Ta3Ru8Sn5 in Cmmm, #65 by DFT-r2SCAN → calculated band gap 0.00 eV
B2 HfCo in Pm-3m by DFT-r2SCAN → E(lowest non-FM order) − E(FM) 34 meV per magnetic atom
BiInSn2O8 in Immm, #71 by DFT-HSE06 → calculated band gap 1.30 eV
Ni6Cu12O in P2_1/m, #11 by DFT-r2SCAN → mass density 8.84 g/cm^3, energy above the convex hull of competing phases 103 meV/atom, E_coh 4.10 eV per atom, electronic density of states at the Fermi level N(EF) 0.46 per eV per atom